Simulation summary

r2SCAN meta-GGA run on substitutional Zr at the Ir site of the Σ5 (310)[001] symmetric tilt grain boundary in CsCl-type IrAl, Ir substitutional site, 2.1 Å off the boundary plane, 1 solute/0.85 nm² (remark: not checked against measurements) finished: segregation energy E_seg (zero: solute substituting in bulk IrAl, negative: bound) = -1.54 eV
r2SCAN meta-GGA run on W substitution for Ir at the coincidence-lattice interface between IrAl(110) and O-terminated α-quartz SiO2(0001), solute replacing the most open Ir atom, one per 1.27 nm², 10:6 surface-cell coincidence, 0° rotation, strain on SiO2 1.4% and -0.6% (remark: not checked against measurements; an idealized interface, with no sites tried inside the SiO2; the partner has distorted; the host has moments that may be an artifact) finished: segregation energy E_seg (zero: solute substituting in bulk IrAl, negative: bound) = -2.88 eV